Relaxed structures from a DFT study of a Ga dangling bond (backed by three N) near the interface of SiO2 on the polar faces of GaN

They can include metastable forms and reference structures, such as a clean host or a free molecule. Learned potentials proposed many of the starting structures, and made any amorphous part.

A reaction's end (ClGa79H6N75O73Si33, net moment 1 μB), relaxed in r2SCAN:
267
Lattice="11.4786 0 0 -0.4415 11.4701 0 0.483 -0.349 25.1699" pbc="T T T"
N 2.291 8.877 0.44
N 8.449 7.22 0.509
N 4.583 11.133 0.598
N 9.372 4.202 0.699
N 6.239 4.901 0.745
N 3.212 5.756 0.713
N 0.109 6.503 0.711
N 5.399 8.032 0.686
N 1.881 0.486 0.843
N 1 3.49 0.846
N 10.699 9.583 0.826
N 7.711 10.371 0.84
N 10.304 1.207 0.905
N 7.188 1.944 0.894
N 4.099 2.741 0.959
Ga 4.063 9.369 1.219
Ga 3.71 0.902 1.349
Ga 8.004 5.45 1.267
Ga 1.87 7.085 1.263
Ga 10.243 7.754 1.253
Ga 7.189 8.566 1.324
Ga 1.016 10.115 1.321
Ga 6.749 0.131 1.38
Ga 8.967 2.45 1.435
Ga 2.753 4.016 1.432
Ga 11.113 4.761 1.359
Ga 4.987 6.222 1.371
Ga 0.554 1.725 1.498
Ga 5.869 3.204 1.521
Ga 9.443 10.908 1.492
N 1.888 7.061 3.247
N 10.242 7.789 3.242
N 4.081 9.332 3.219
N 6.742 0.133 3.34
N 3.669 0.904 3.329
N 11.138 4.738 3.318
N 8.049 5.508 3.256
N 4.976 6.27 3.312
N 7.18 8.549 3.277
N 1.012 10.085 3.281
N 0.574 1.692 3.418
N 8.942 2.451 3.387
N 5.858 3.204 3.435
N 2.757 3.992 3.365
N 9.408 10.858 3.415
Ga 3.205 5.784 3.947
Ga 0.111 6.537 3.903
Ga 8.498 7.273 3.934
Ga 5.404 8.062 3.921
Ga 2.338 8.829 3.93
Ga 10.732 9.553 3.946
Ga 1.903 0.391 3.965
Ga 10.28 1.182 4.022
Ga 7.181 1.912 4.005
Ga 4.073 2.692 4
Ga 0.991 3.488 3.995
Ga 9.366 4.253 3.961
Ga 6.305 5.01 3.978
Ga 7.626 10.328 3.968
Ga 4.535 11.093 3.958
N 1.888 0.385 5.918
N 7.167 1.919 5.941
N 0.991 3.467 5.928
N 9.365 4.249 5.913
N 6.295 5.008 5.926
N 3.219 5.769 5.894
N 0.121 6.528 5.877
N 8.499 7.282 5.898
N 5.418 8.055 5.894
N 2.342 8.833 5.894
N 10.741 9.561 5.9
N 7.628 10.328 5.924
N 4.538 11.095 5.922
N 10.28 1.167 5.968
N 4.068 2.698 5.951
Ga 8.932 2.454 6.534
Ga 11.143 4.737 6.528
Ga 1.9 7.043 6.51
Ga 10.264 7.795 6.537
Ga 9.408 10.823 6.544
Ga 6.748 0.132 6.567
Ga 3.644 0.896 6.556
Ga 0.589 1.675 6.566
Ga 5.851 3.219 6.551
Ga 2.744 4 6.558
Ga 8.046 5.513 6.587
Ga 4.974 6.277 6.57
Ga 7.182 8.55 6.567
Ga 4.105 9.316 6.571
Ga 1.008 10.085 6.575
N 1.925 7.044 8.443
N 6.76 0.134 8.524
N 3.638 0.896 8.508
N 0.604 1.662 8.523
N 8.917 2.446 8.46
N 5.84 3.221 8.497
N 2.715 4.009 8.501
N 11.141 4.714 8.472
N 4.978 6.27 8.536
N 10.26 7.794 8.494
N 7.196 8.552 8.533
N 4.122 9.313 8.545
N 9.43 10.806 8.495
N 8.027 5.505 8.551
N 1.011 10.088 8.554
Ga 10.264 1.168 9.016
Ga 0.155 6.517 9.007
Ga 7.161 1.942 9.131
Ga 4.047 2.723 9.062
Ga 9.371 4.213 9.117
Ga 2.332 8.796 9.148
Ga 4.542 11.128 9.129
Ga 1.904 0.39 9.235
Ga 0.972 3.453 9.184
Ga 6.255 4.978 9.226
Ga 3.207 5.768 9.19
Ga 8.509 7.277 9.198
Ga 5.457 8.026 9.2
Ga 10.743 9.541 9.21
Ga 7.67 10.337 9.167
N 10.23 1.176 10.894
N 3.987 2.748 10.945
N 0.216 6.512 10.881
N 9.358 4.192 11.048
N 7.124 1.948 11.082
N 3.223 5.752 11.131
N 2.374 8.807 11.104
N 7.739 10.359 11.114
N 4.538 11.146 11.111
N 0.896 3.418 11.204
N 6.206 4.945 11.232
N 8.509 7.255 11.181
N 5.488 8.049 11.215
N 1.927 0.395 11.299
N 10.787 9.482 11.252
Ga 4.135 9.338 11.487
Ga 11.101 4.824 11.602
Ga 6.8 0.152 11.708
Ga 3.748 1.039 11.747
Ga 0.43 1.563 11.711
Ga 8.919 2.411 11.666
Ga 5.716 3.109 11.721
Ga 8.008 5.426 11.735
Ga 10.346 7.594 11.679
Ga 9.533 10.902 11.679
Ga 2.712 3.974 11.797
Ga 1.887 7.003 11.82
Ga 4.927 6.269 11.949
Ga 7.271 8.609 11.883
Ga 1.088 10.026 11.942
O 10.633 5.992 13.076
O 10.968 0.324 13.186
O 4.874 2.007 13.204
H 2.723 3.827 13.313
O 6.654 -0.187 13.448
O 8.939 1.979 13.428
O 8.159 5.155 13.51
O 7.425 8.921 13.674
O 1.434 9.721 13.695
O 4.904 6.443 13.77
Si 9.542 5.529 14.216
Si 9.828 0.921 14.254
Si 7.091 10.333 14.403
O 8.512 11.106 14.745
Si 4.951 2.353 14.817
O 6.02 3.59 14.893
O 3.077 7.964 14.861
O 10.115 4.261 15.01
H 0.767 6.461 14.989
Si 2.378 9.428 14.958
O 3.585 10.528 14.951
Si 3.98 6.628 15.083
O 9.428 6.866 15.117
O 2.991 5.329 15.172
O 3.493 2.771 15.378
O 10.577 1.677 15.467
O 0.994 3.464 15.634
O 5.454 1.124 15.724
O 6.129 10.188 15.714
Si 10.903 3.201 15.936
Si 2.518 3.958 15.898
O 7.302 5.82 16.008
Si 4.755 11.01 15.977
Si 6.749 4.282 16.17
Cl 0.578 6.568 16.255
O 1.579 9.561 16.348
Si 8.444 6.949 16.378
O 4.772 6.774 16.528
O 8.167 8.532 16.646
O 7.903 3.29 16.704
O 10.52 9.841 16.874
O 5.605 4.419 17.317
O 10.368 3.332 17.477
O 2.608 4.167 17.474
Si 0.521 9.633 17.543
Si 9.026 9.637 17.485
O 4.243 10.763 17.491
O 8.135 10.979 17.673
Si 5.272 5.926 17.848
O 9.101 6.454 17.778
Si 8.832 3.199 18.041
O 0.566 8.301 18.483
O 0.917 10.903 18.491
O 6.614 6.427 18.663
O 8.575 1.821 18.829
Si 2.744 4.881 18.898
O 4.067 5.826 18.914
Si 4.886 -0.192 19.016
Si 8.021 0.314 18.984
Si 8.159 5.978 19.017
O 9.349 9.173 19.01
O 6.428 0.269 19.126
O 8.38 4.37 19.077
O 1.468 5.828 19.213
O 3.989 1.14 19.269
Si 1.041 7.319 19.683
O 2.904 3.647 19.91
Si 1.201 -0.126 20.05
O 4.047 10.043 20.017
O 1.661 1.401 20.329
Si 3.139 2.1 20.277
O 2.354 7.985 20.346
Si 9.434 10.095 20.35
O 8.152 11.075 20.333
O 8.648 6.637 20.401
O 10.699 11.094 20.456
O 11.276 7.121 20.721
Si 2.902 9.377 20.968
O 1.672 10.424 21.012
Si 9.787 7.363 21.297
O 9.498 8.95 21.475
O 3.989 2.218 21.645
O 5.358 0.052 22.321
O 3.269 9.003 22.515
Si 4.837 1.489 22.794
O 9.642 6.745 22.813
O 5.751 8.968 23.4
O 4.917 4.484 23.502
O 11.059 4.602 23.541
O 1.134 7.661 23.5
O 6.044 2.248 23.576
O 9.771 2.241 23.614
O 8.359 4.427 23.632
O 2.323 5.052 23.553
O 1.111 1.215 23.731
O 6.967 6.571 23.655
O 7.784 -0.237 23.8
O 4.27 6.926 23.794
O 8.33 8.643 23.825
Si 2.281 8.73 23.792
Ga 5.596 10.707 23.77
O 9.908 10.665 23.82
O 3.689 1.041 23.925
Ga 0.761 5.913 23.919
Si 8.522 7.056 23.937
O 1.6 10.217 23.877
Si 9.787 3.78 24.044
Ga 6.599 4.017 23.965
Ga 10.848 0.906 24.1
Si 3.772 5.397 24.084
Si 5.73 7.57 24.084
Si 8.442 10.179 24.238
Si 2.3 0.296 24.252
H 7.642 1.564 25.038
H 1.491 3.086 24.992
H 11.129 9.357 24.979
H 4.664 2.415 25.114

A reaction's end (ClGa79H6N75O73Si33, net moment 1 μB), relaxed in r2SCAN:
267
Lattice="11.4786 0 0 -0.4415 11.4701 0 0.483 -0.349 25.1699" pbc="T T T"
N 2.292 8.873 0.432
N 8.454 7.234 0.52
N 4.59 11.139 0.588
N 9.374 4.213 0.696
N 6.244 4.913 0.74
N 3.216 5.763 0.716
N 0.109 6.507 0.715
N 5.407 8.041 0.683
N 1.882 0.49 0.841
N 1.006 3.503 0.845
N 10.705 9.592 0.82
N 7.718 10.382 0.827
N 10.31 1.219 0.897
N 7.191 1.958 0.882
N 4.104 2.76 0.958
Ga 4.066 9.377 1.21
Ga 3.717 0.917 1.331
Ga 8.008 5.462 1.271
Ga 1.872 7.088 1.263
Ga 10.25 7.766 1.256
Ga 7.192 8.581 1.325
Ga 1.023 10.12 1.317
Ga 6.755 0.145 1.367
Ga 8.97 2.462 1.428
Ga 2.757 4.03 1.443
Ga 11.114 4.769 1.363
Ga 4.991 6.232 1.371
Ga 0.56 1.739 1.49
Ga 5.875 3.218 1.519
Ga 9.449 10.919 1.482
N 1.891 7.079 3.244
N 10.247 7.811 3.242
N 4.085 9.352 3.208
N 6.747 0.161 3.324
N 3.679 0.932 3.31
N 11.141 4.762 3.319
N 8.054 5.533 3.257
N 4.978 6.29 3.311
N 7.184 8.572 3.271
N 1.02 10.106 3.275
N 0.58 1.722 3.408
N 8.945 2.48 3.378
N 5.865 3.23 3.43
N 2.762 4.018 3.375
N 9.412 10.883 3.404
Ga 1.914 0.421 3.942
Ga 0.117 6.56 3.906
Ga 8.502 7.3 3.935
Ga 5.408 8.085 3.915
Ga 2.345 8.845 3.924
Ga 10.736 9.578 3.936
Ga 4.54 11.118 3.943
Ga 10.283 1.212 4.005
Ga 7.185 1.937 4.001
Ga 4.083 2.716 3.996
Ga 0.993 3.516 3.998
Ga 9.371 4.279 3.964
Ga 6.31 5.035 3.981
Ga 3.209 5.813 3.957
Ga 7.626 10.355 3.955
N 1.904 0.433 5.888
N 10.282 1.213 5.945
N 7.171 1.958 5.937
N 4.084 2.736 5.946
N 0.993 3.512 5.933
N 9.375 4.292 5.918
N 6.303 5.045 5.928
N 3.22 5.811 5.911
N 0.127 6.563 5.881
N 8.503 7.32 5.898
N 5.423 8.085 5.881
N 2.35 8.851 5.885
N 10.744 9.599 5.886
N 7.623 10.366 5.901
N 4.544 11.13 5.901
Ga 3.66 0.932 6.548
Ga 0.593 1.709 6.538
Ga 8.935 2.496 6.528
Ga 2.756 4.031 6.547
Ga 11.147 4.784 6.546
Ga 1.89 7.077 6.539
Ga 10.27 7.831 6.53
Ga 1.028 10.13 6.527
Ga 9.4 10.87 6.507
Ga 6.749 0.17 6.564
Ga 5.863 3.259 6.56
Ga 8.053 5.553 6.593
Ga 4.985 6.316 6.576
Ga 7.179 8.593 6.56
Ga 4.116 9.352 6.554
N 9.414 10.877 8.441
N 6.762 0.185 8.514
N 3.664 0.946 8.495
N 0.606 1.706 8.489
N 8.919 2.506 8.456
N 5.859 3.279 8.512
N 2.733 4.042 8.491
N 11.146 4.776 8.509
N 4.989 6.311 8.546
N 1.895 7.081 8.505
N 10.266 7.85 8.485
N 7.18 8.608 8.514
N 4.134 9.356 8.506
N 1.049 10.156 8.477
N 8.042 5.556 8.559
Ga 10.265 1.222 8.988
Ga 7.169 1.984 9.139
Ga 4.071 2.761 9.063
Ga 0.989 3.484 9.149
Ga 9.371 4.258 9.135
Ga 0.103 6.577 9.081
Ga 2.364 8.888 9.117
Ga 10.767 9.643 9.098
Ga 7.668 10.387 9.149
Ga 1.924 0.445 9.19
Ga 3.23 5.793 9.153
Ga 8.498 7.352 9.178
Ga 5.438 8.089 9.238
Ga 4.551 11.147 9.155
Ga 6.281 5.035 9.255
N 10.235 1.254 10.865
N 4.016 2.822 10.954
N 10.834 9.671 11.028
N 7.147 2.004 11.094
N 0.935 3.441 11.144
N 9.379 4.244 11.085
N 3.207 5.801 11.14
N 0.106 6.585 11.061
N 8.511 7.355 11.129
N 2.37 8.876 11.061
N 7.74 10.415 11.101
N 4.552 11.183 11.095
N 1.959 0.467 11.234
N 5.469 8.075 11.195
N 6.265 5.01 11.299
Ga 1.894 7.11 11.418
Ga 11.137 4.787 11.6
Ga 9.543 10.964 11.61
Ga 6.786 0.193 11.703
Ga 3.782 1.071 11.706
Ga 0.452 1.588 11.655
Ga 8.935 2.439 11.69
Ga 5.748 3.163 11.741
Ga 8.089 5.55 11.746
Ga 10.278 7.921 11.683
Ga 2.719 4.001 11.785
Ga 7.226 8.661 11.852
Ga 4.138 9.393 11.9
Ga 1.087 10.115 11.87
Ga 4.949 6.342 11.964
O 11.033 0.316 13.125
O 4.873 2.072 13.206
H 2.61 3.965 13.314
O 9.062 1.982 13.449
O 6.72 0.007 13.476
O 11.266 5.208 13.529
O 8.621 5.52 13.478
O 7.211 8.969 13.645
O 1.573 9.882 13.598
O 4.77 6.251 13.793
Cl 10.414 8.434 13.765
H 0.507 4.78 14.03
Si 9.908 0.851 14.234
Si 7.066 10.403 14.375
Si 9.829 5.306 14.456
O 8.557 11.053 14.689
Si 4.956 2.396 14.814
O 3.047 7.956 14.786
O 6.123 3.555 14.902
Si 2.405 9.454 14.888
O 3.609 10.532 15.012
Si 3.893 6.608 15.099
O 9.855 3.894 15.194
O 3.487 2.905 15.3
O 2.739 5.445 15.327
O 10.69 1.473 15.523
O 9.961 6.427 15.6
O 0.884 3.529 15.67
O 6.167 10.295 15.735
O 5.358 1.177 15.78
Si 2.451 3.97 15.931
O 7.514 5.676 16.048
Si 4.759 11.045 16.017
Si 10.856 2.987 16.068
Si 6.822 4.19 16.226
O 1.533 9.481 16.246
O 4.764 6.732 16.509
Si 8.683 6.736 16.541
O 8.346 8.328 16.617
O 7.844 3.12 16.866
O 10.527 9.838 16.889
O 5.604 4.393 17.279
O 2.585 4.008 17.512
Si 0.536 9.537 17.488
Si 9.057 9.517 17.491
O 4.246 10.736 17.517
O 10.347 3.118 17.615
O 8.1 10.811 17.712
Si 5.254 5.879 17.836
O 9.136 6.328 18.03
Si 8.795 3.043 18.183
O 0.551 8.124 18.31
O 0.992 10.744 18.494
O 6.588 6.324 18.701
O 8.573 1.653 18.946
Si 2.724 4.793 18.904
O 4.03 5.758 18.877
Si 8.002 0.147 19.037
O 9.386 9.039 19.011
Si 4.867 -0.262 19.053
O 6.416 0.148 19.194
O 8.325 4.227 19.205
O 1.435 5.728 19.163
Si 8.098 5.843 19.167
O 4.004 1.092 19.304
Si 0.977 7.22 19.591
O 2.889 3.593 19.948
Si 1.2 -0.21 20.023
O 3.991 9.961 20.017
O 1.649 1.326 20.281
Si 3.123 2.039 20.293
O 2.249 7.938 20.286
Si 9.457 9.978 20.341
O 8.13 10.887 20.371
O 10.681 11.03 20.372
O 8.543 6.523 20.559
O 11.208 7.001 20.625
Si 2.837 9.294 20.952
O 1.631 10.367 21.043
Si 9.775 7.267 21.322
O 9.561 8.864 21.486
O 3.948 2.177 21.671
O 5.345 0.035 22.321
O 3.236 8.905 22.481
Si 4.838 1.474 22.803
O 9.688 6.719 22.868
O 5.744 8.962 23.388
O 4.91 4.462 23.512
O 11.079 4.573 23.537
O 1.095 7.665 23.514
O 6.056 2.241 23.556
O 9.771 2.234 23.615
O 8.362 4.412 23.621
O 2.325 5.069 23.555
O 1.125 1.207 23.718
O 6.986 6.572 23.66
O 7.79 -0.238 23.784
O 4.292 6.911 23.796
O 8.341 8.646 23.809
Si 2.271 8.71 23.789
Ga 5.605 10.7 23.766
O 9.918 10.668 23.806
Ga 0.75 5.909 23.925
O 1.642 10.217 23.863
O 3.707 1.04 23.953
Si 9.791 3.774 24.041
Ga 6.603 4.012 23.961
Si 8.537 7.063 23.954
Ga 10.86 0.908 24.095
Si 3.776 5.393 24.09
Si 5.744 7.569 24.082
Si 8.452 10.183 24.225
Si 2.312 0.295 24.252
H 7.646 1.581 25.026
H 1.5 3.11 24.991
H 11.135 9.359 24.972
H 4.659 2.447 25.112

A reaction's end (ClGa79H6N75O73Si33, net moment 1 μB), relaxed in r2SCAN:
267
Lattice="11.4786 0 0 -0.4415 11.4701 0 0.483 -0.349 25.1699" pbc="T T T"
N 2.293 8.85 0.425
N 8.45 7.204 0.511
N 4.585 11.111 0.595
N 9.37 4.184 0.689
N 6.24 4.882 0.737
N 3.213 5.735 0.705
N 0.107 6.482 0.704
N 5.403 8.012 0.676
N 1.874 0.458 0.84
N 0.999 3.469 0.838
N 10.698 9.562 0.817
N 7.711 10.356 0.837
N 10.304 1.189 0.895
N 7.185 1.926 0.888
N 4.098 2.725 0.959
Ga 10.243 7.735 1.248
Ga 4.062 9.346 1.209
Ga 3.706 0.883 1.335
Ga 8.004 5.433 1.262
Ga 1.869 7.062 1.254
Ga 7.187 8.55 1.32
Ga 1.017 10.087 1.31
Ga 6.747 0.114 1.378
Ga 8.965 2.431 1.425
Ga 2.751 3.998 1.427
Ga 11.111 4.74 1.351
Ga 4.987 6.203 1.362
Ga 0.552 1.704 1.491
Ga 5.869 3.187 1.516
Ga 9.445 10.89 1.485
N 8.043 5.493 3.248
N 1.882 7.043 3.238
N 10.235 7.772 3.236
N 4.074 9.314 3.209
N 6.736 0.119 3.336
N 3.663 0.887 3.317
N 11.131 4.721 3.308
N 4.971 6.253 3.303
N 7.173 8.534 3.272
N 1.006 10.065 3.272
N 0.568 1.675 3.41
N 8.936 2.435 3.376
N 5.853 3.189 3.429
N 2.751 3.976 3.36
N 9.403 10.843 3.407
Ga 3.2 5.769 3.939
Ga 0.104 6.519 3.895
Ga 8.49 7.257 3.929
Ga 5.396 8.047 3.911
Ga 2.332 8.81 3.922
Ga 10.726 9.537 3.936
Ga 4.527 11.077 3.948
Ga 1.898 0.373 3.952
Ga 10.271 1.168 4.014
Ga 7.176 1.898 4.002
Ga 4.068 2.675 3.99
Ga 0.984 3.472 3.986
Ga 9.359 4.236 3.952
Ga 6.3 4.995 3.972
Ga 7.619 10.314 3.96
N 1.879 0.371 5.905
N 7.157 1.909 5.938
N 4.061 2.683 5.94
N 0.981 3.454 5.917
N 9.352 4.237 5.9
N 6.285 4.996 5.919
N 3.21 5.756 5.888
N 0.107 6.514 5.869
N 8.483 7.269 5.892
N 5.403 8.043 5.883
N 2.33 8.817 5.888
N 10.727 9.549 5.889
N 7.615 10.318 5.915
N 4.527 11.082 5.913
N 10.265 1.157 5.96
Ga 3.634 0.884 6.546
Ga 0.576 1.661 6.549
Ga 8.922 2.448 6.535
Ga 5.84 3.209 6.548
Ga 2.736 3.984 6.542
Ga 11.127 4.72 6.518
Ga 1.884 7.025 6.501
Ga 10.249 7.783 6.527
Ga 9.395 10.812 6.534
Ga 6.736 0.123 6.56
Ga 8.036 5.497 6.585
Ga 4.967 6.265 6.563
Ga 7.164 8.542 6.553
Ga 4.094 9.304 6.561
Ga 0.994 10.073 6.559
N 1.901 7.024 8.438
N 6.741 0.131 8.518
N 3.625 0.886 8.499
N 0.587 1.646 8.5
N 8.904 2.449 8.463
N 5.826 3.218 8.494
N 2.708 3.993 8.483
N 11.121 4.694 8.457
N 8.015 5.489 8.547
N 4.971 6.263 8.53
N 10.234 7.786 8.481
N 7.161 8.555 8.513
N 4.103 9.306 8.539
N 0.991 10.08 8.537
N 9.412 10.798 8.484
Ga 10.248 1.161 9.003
Ga 0.115 6.493 8.991
Ga 7.147 1.941 9.126
Ga 4.037 2.711 9.058
Ga 9.364 4.214 9.148
Ga 2.311 8.79 9.109
Ga 4.527 11.121 9.124
Ga 1.888 0.383 9.214
Ga 0.96 3.439 9.162
Ga 6.248 4.972 9.238
Ga 3.205 5.747 9.161
Ga 8.467 7.275 9.172
Ga 5.435 8.02 9.205
Ga 10.723 9.532 9.197
Ga 7.65 10.332 9.155
N 10.213 1.173 10.88
N 3.983 2.739 10.943
N 0.156 6.502 10.86
N 7.109 1.952 11.074
N 0.911 3.38 11.146
N 9.357 4.205 11.091
N 3.209 5.747 11.108
N 8.426 7.278 11.122
N 2.339 8.788 11.072
N 7.714 10.366 11.1
N 4.515 11.137 11.116
N 6.19 4.948 11.246
N 5.446 8.049 11.231
N 10.767 9.483 11.247
N 1.917 0.381 11.271
Ga 4.093 9.334 11.492
Ga 1.851 6.993 11.585
Ga 10.259 7.607 11.643
Ga 6.785 0.159 11.697
Ga 3.73 1.035 11.739
Ga 0.422 1.555 11.677
Ga 8.908 2.415 11.653
Ga 5.707 3.113 11.732
Ga 11.117 4.817 11.708
Ga 9.512 10.905 11.667
Ga 2.695 3.959 11.784
Ga 8.001 5.454 11.78
Ga 7.236 8.625 11.878
Ga 1.073 10.03 11.926
Ga 4.909 6.262 11.977
O 10.252 6.196 12.947
O 10.974 0.328 13.168
O 4.877 2.051 13.224
H 0.722 5.034 13.17
H 2.779 3.904 13.311
O 6.676 -0.124 13.447
O 8.942 1.997 13.416
O 7.992 5.294 13.595
O 1.662 9.771 13.621
Cl 1.347 6.729 13.722
O 7.436 8.977 13.667
O 4.831 6.428 13.803
Si 9.854 0.96 14.238
Si 9.426 5.64 14.23
Si 7.109 10.394 14.401
Si 4.955 2.431 14.83
O 8.534 11.158 14.763
O 6.024 3.667 14.906
O 10.117 4.323 14.865
Si 2.478 9.535 14.983
O 3.581 10.73 15.026
O 3.337 8.161 15.059
Si 4.077 6.723 15.204
O 9.562 6.856 15.292
O 10.649 1.766 15.397
O 3.489 2.874 15.362
O 3.053 5.484 15.526
O 0.991 3.676 15.626
O 6.149 10.27 15.715
O 5.494 1.242 15.775
Si 10.907 3.31 15.853
Si 2.537 4.027 15.988
Si 4.803 11.124 16.018
O 7.41 5.798 16.111
Si 6.774 4.287 16.205
O 1.519 9.59 16.271
Si 8.515 6.951 16.502
O 4.976 6.855 16.586
O 7.893 3.244 16.717
O 8.163 8.524 16.718
O 10.495 9.866 16.866
O 10.362 3.429 17.395
O 5.632 4.432 17.352
Si 0.501 9.6 17.501
Si 9.023 9.652 17.521
O 4.321 10.834 17.532
O 2.57 4.007 17.586
O 8.114 10.976 17.711
Si 5.324 5.939 17.897
O 9.151 6.496 17.917
Si 8.864 3.206 18.027
O 0.55 8.174 18.293
O 0.921 10.803 18.524
O 8.684 1.822 18.826
O 6.637 6.4 18.77
Si 2.751 4.856 18.935
O 4.05 5.832 18.877
Si 8.059 0.344 19.024
O 9.401 9.205 19.039
Si 4.936 -0.142 19.063
O 8.406 4.352 19.088
Si 8.183 5.959 19.106
O 6.469 0.35 19.202
O 1.472 5.811 19.211
O 4.021 1.179 19.305
Si 1.023 7.318 19.593
O 2.947 3.691 20.02
O 4.088 10.065 20.026
Si 1.226 -0.122 20.054
O 2.304 8.076 20.224
O 1.657 1.427 20.26
Si 3.142 2.118 20.305
Si 9.467 10.112 20.388
O 8.192 11.099 20.369
O 8.652 6.598 20.503
O 10.737 11.1 20.507
O 11.274 7.164 20.664
Si 2.912 9.397 20.939
O 1.737 10.504 21.043
Si 9.815 7.371 21.325
O 9.507 8.954 21.502
O 3.951 2.184 21.698
O 5.358 0.031 22.328
O 3.258 8.94 22.468
Si 4.836 1.462 22.816
O 9.704 6.762 22.851
O 5.741 8.947 23.39
O 4.922 4.462 23.495
O 11.068 4.568 23.529
O 2.326 5.033 23.548
O 1.133 7.634 23.486
O 6.049 2.227 23.584
O 9.771 2.217 23.607
O 8.365 4.409 23.616
O 6.984 6.554 23.645
O 1.12 1.183 23.716
O 7.787 -0.254 23.794
O 4.28 6.9 23.786
O 8.319 8.629 23.827
Si 2.29 8.695 23.767
O 9.911 10.645 23.817
Ga 5.601 10.684 23.773
Ga 0.758 5.889 23.912
Si 8.537 7.045 23.941
O 1.625 10.188 23.861
O 3.704 1.004 23.956
Si 9.79 3.757 24.034
Ga 6.606 3.999 23.959
Ga 10.854 0.886 24.091
Si 3.776 5.374 24.077
Si 5.74 7.548 24.074
Si 2.304 0.265 24.249
Si 8.444 10.164 24.236
H 7.635 1.545 25.031
H 1.492 3.066 24.984
H 11.127 9.334 24.97
H 4.665 2.405 25.114
